## gaseous ZnEt(SiMe3), name: ethyl(trimethylsilyl)zinc
ωB97M-V//ωB97X-D3(BJ) results
remark: the ion is at best metastable
r.m.s. radius of the attached electron's orbital in the geometry-optimised anion: 2.7 Å

## gaseous GaMe3, name: trimethylgallium (TMGa)
ωB97M-V//ωB97X-D3(BJ) results
remark: the ion is at best metastable
r.m.s. radius of the attached electron's orbital in the geometry-optimised anion: 2.4 Å